DFT results

compound & symmetry & system & method & remark & result \\
\hline
Nb5Ge3 & Fmmm & Ir substituting for Ge (10-fold site), 1 in 12 & HSE12 & - & D(E) averaged from about 0.4 eV below to about 0.4 eV above E_F 0.303 states/eV per atom \\
H3Sn2PCO3Cl2 & P-1 & N_C center, sublattice concentration 1/4 & r²SCAN & - & calculated widest gap in the density of states around E_F 2.572 eV; calculated gap between the highest occupied and lowest unoccupied levels 0.000 eV \\
TiBr2Cl & Ama2 & - & optPBE-vdW & - & magnetic moment 0.04 μ_B/atom \\
VIr4Ga3 & C2/m & Hg_Ga center (next to 8 Ir and 4 V), sublattice concentration 1/12 & r²SCAN & - & D(E) averaged from about 0.4 eV below to about 0.4 eV above E_F 0.395 states/eV per atom; cell spin magnetic moment 0.000 Bohr magnetons; max. atomic spin moment m_s 0.000 Bohr magnetons \\
Ti3Ru8Al5 & I4mm & neutral V_Ru center (site 4 of 4), 32-atom supercell, referenced to the pure elements & HSE & doubtful: it includes the strain energy of another functional's geometry & ΔE_f 2.16 eV \\
ordered MoP1.5As0.5(010) surface & Cm & 6.3 Å thick layer & DFT-LDA & - & D(E) averaged from about 0.2 eV below to about 0.2 eV above E_F 0.840 states/eV per atom \\
Cu4MnSe4 & I-42m & neutral Mn vacancy, 36-atom cell & r²SCAN & - & mean outward relaxation of the nearest neighbours around the defect -0.059 Å; largest host-atom relaxation distance 0.134 Å \\
Ta2Ru5As & Pbam & - & HLE17 & - & D(E) averaged from about 0.4 eV below to about 0.4 eV above E_F 0.529 states/eV per atom \\
NbWCrN3 & Cm & neutral V_W center, 24-atom supercell, referenced to the pure elements & GGA-PBEsol & - & ΔE_f 2.41 eV \\
La2NiAgZn(001) surface & P21/m & 13.8 Å thick layer & SG4 & - & WF 2.82 eV \\
ZnO2 & Pa-3 & (001) surface, 4.9 Å film & WC & - & EA 3.22 eV \\
Co2Ge3(010) surface & C2/c & 4.9 Å thick layer & r²SCAN+rVV10 & - & surface energy per unit area 1.27 J/m2 \\
In3P2As & P-4m2 & Ga_In center (site 2 of 3), sublattice concentration 1/24 & HSE & doubtful: it includes the strain energy of another functional's geometry & substitution energy -0.15 eV \\
SrInAlGe2 & P3m1 & - & GGA-PBEsol & - & frequency of the lowest Γ-point optical mode (negative values denote imaginary frequencies) 61.21 1/cm \\
BaCuSb & P63/mmc & Sn_Sb center, sublattice concentration 1/8 & HSE & - & calculated gap between the highest occupied and lowest unoccupied levels 0.000 eV \\
W4Mo5(110) surface & I4/mmm & 20.0 Å thick layer & r²SCAN & doubtful & D(E) averaged from about 0.2 eV below to about 0.2 eV above E_F 0.563 states/eV per atom \\